Formula, Symmetry, Case, Theory, Remark, Result
NiLiH3, Pm-3m, -, r2SCAN meta-GGA, -, density 3.43 g/cm³; cohesive energy 2.93 eV/atom; states at Fermi level 0.139 per eV per atom
SnPt2S6, P-31m, -, HSE06+D3, -, volume 19.5 Å³/atom
NaTlS2, I-42d, -, r2SCAN meta-GGA, -, formation energy -0.69 eV/atom
ScNbO4, C2/m, -, r2SCAN meta-GGA, -, density 4.08 g/cm³; energy above competing phases 21 meV/atom; cohesive energy 6.98 eV/atom
MnNiCl4, P2_12_12, -, r2SCAN+U+rVV10, -, volume 20.4 Å³/atom
Pb6NdLi2, F-43m, -, r2SCAN meta-GGA, -, formation energy -0.23 eV/atom
NaCsCl2, R-3m, -, r2SCAN+rVV10, -, magnetic moment 0.00 μB/atom
Li5Ca3MnN6, Pnma, -, r2SCAN meta-GGA, -, density 2.83 g/cm³; energy above competing phases 138 meV/atom; cohesive energy 3.72 eV/atom
VCu2KS4, P-42m, -, DFT (PBE), -, magnetic moment 0.00 μB/atom
NaPS3, R-3, -, HSE06 hybrid DFT, -, formation energy -0.37 eV/atom
MgZrF6 (magnesium hexafluorozirconate), R-3, -, r2SCAN meta-GGA, -, shear modulus 23 GPa; Young's modulus 39 GPa
V5Sc2O8, P2, -, r2SCAN+U, -, formation energy -2.68 eV/atom
MnS (manganese sulfide), P4/nmm, -, r2SCAN+rVV10, -, magnetic moment 0.00 μB/atom
ReWTa2B6, Amm2, -, DFT (PBE), -, formation energy -0.50 eV/atom
CrNbCl6, C2, -, r2SCAN+U+rVV10, -, calculated band gap 0.30 eV
HfMnN2, P3m1, -, r2SCAN meta-GGA, -, gain of a spin spiral over the lowest collinear order 27 meV per magnetic atom; twist of the spin spiral 742 ° per nm; period of the spin spiral 5 Å; angle from collinear of the spiral's nearest spins that turn 60 °
MgCs2I3Br, Immm, -, r2SCAN meta-GGA, -, calculated band gap 3.55 eV
CsLi4Cl5, Amm2, -, DFT (PBE), -, calculated least direct gap 5.32 eV
LuCl2, P42/mnm, -, r2SCAN meta-GGA, -, formation energy -2.04 eV/atom
InCuBaF7, C2/c, -, r2SCAN meta-GGA, the magnetic order is undecided, magnetic moment 0.00 μB/atom
TcReAlO6, P4_2nm, -, r2SCAN meta-GGA, -, calculated band gap 0.40 eV
Zr3Mg7As4Se6, R3m, no spin, r2SCAN+rVV10, -, volume 20.3 Å³/atom
CoS2O6, R-3, -, r2SCAN+U, -, largest atomic moment 2.65 μB; magnetisation 0.00 T; lead of parallel spins over the best other order -4 meV per magnetic atom
Mo2ScRbO8, P-3m1, -, r2SCAN meta-GGA, -, volume 18.4 Å³/atom
Na2GeO3 (sodium germanate), Cmc2_1, -, r2SCAN+U, -, magnetic moment 0.00 μB/atom
LaRh2Zn2, I4/mmm, -, DFT (PBE), -, volume 18.9 Å³/atom
FeNaPO5, P-1, -, r2SCAN+U, -, magnetic moment 0.00 μB/atom
Pb2HfO4, I4/mmm, -, HSE06 hybrid DFT, -, calculated least direct gap 2.82 eV; density 10.05 g/cm³; energy above competing phases 157 meV/atom
Pt2Ni2FeTh, Cmmm, -, DFT (PBE), -, largest atomic moment 2.68 μB; magnetisation 0.42 T; size of the spin polarisation at Fermi level 35 %; lead of parallel spins over the best other order 38 meV per magnetic atom
Ba3Cr2O8 (barium chromate(V)), C2, "double counting: following, kelvin: 600", "PBEsol+DMFT at 600 K, paramagnetic", -, "gap of the paramagnet by DMFT 0.0 eV; mass enhancement by DMFT 2.2; electronic heat capacity coefficient γ by DMFT, per formula unit 94.9 mJ/(mol K²); paramagnet's largest lasting local moment along one axis by DMFT 0.9 μB; largest instantaneous local moment along one axis by DMFT 1.79 μB"
Li2ScAlO4, P2/m, -, r2SCAN meta-GGA, -, magnetic moment 0.00 μB/atom
VIrF6, Fm-3m, -, r2SCAN meta-GGA, the magnetic order is undecided, magnetic moment 0.25 μB/atom